Within TM, a neutral vacant Mg site (site 4 of 7) in Mg14YSn (Amm2, no. 38) (32 atoms per supercell) is found to have a density of electronic states g(E) within roughly 0.4 eV on either side of the Fermi level of 0.460 states/eV per atom.
MgNi3 (P-4m2, no. 115) was studied in LDA, where its density of electronic states g(E) within roughly 0.4 eV on either side of the Fermi level equals 1.172 states/eV per atom.
Within PBEsol, In2Al4AsPSb4 (Cm, no. 8) is found to have an enthalpy of mixing ΔH_mix from the P3m1 end members InAl2PSb2 and InAl2AsSb2 of -0.395 meV/atom.
Within HSE06, N substituting for O (site 2 of 3) in LiLa2MoO6 (P21/c) (1 in 24) (remark: doubtful: the cell may not be fully relaxed) is found to have a calculated largest gap near E_F of 1.903 eV and a calculated gap between the highest occupied and lowest unoccupied levels of 1.578 eV.